First-principles data

Compound & Space group & Case & expt. & Functional & Result \\
\hline
AlBN2 & P-4m2 & +3% shear strain between [001] and [100] & - & DFT (r2SCAN) & average distance from each atom to its closest neighbor 1.699 angstrom; shortest bond length from Al to its first coordination sphere 1.821 angstrom; longest Al bond length in the first coordination shell 1.846 angstrom \\
GeCoSi & F-43m, cubic & - & - & PET-OMat-S (machine-learned potential) & ΔE_f -0.3 eV per atom \\
Pt3Ga & I4/mcm, tetragonal & - & - & rSCAN & computed band-gap energy 0.0 eV \\
ZnAl2O4 spinel & Fd-3m, cubic & +2.4% [001] uniaxial strain, lateral dimensions fixed & - & DFT (PBEsol) & average distance from each atom to its closest neighbor 1.931 angstrom; shortest bond length from O to its first coordination sphere 1.924 angstrom; longest O bond length in the first coordination shell 1.968 angstrom \\
rock-salt HfC & - & (001) plane strained biaxially by +1% & - & PBEsol+SOC & DOS near E_F (about ±0.2 eV) 0.136 states/eV per atom; E_strain 4.461 meV atom⁻¹; average in-plane normal stress (+ tensile, − compressive) 5.791 GPa \\
hcp Mg & - & at p = 2 GPa & - & DFT (PBEsol) & relative volume change -4.694 % \\
C11b HfPd2 & - & - & - & PET-OMAD-S (machine-learned potential) & ΔE_f -0.8 eV per atom \\
InP & - & ε_[111] = +1%, uniaxial & unstrained InP (zincblende, F-43m): band gap = 1.34 eV (300 K) & DFT (PBEsol) & computed band-gap energy 0.5 eV \\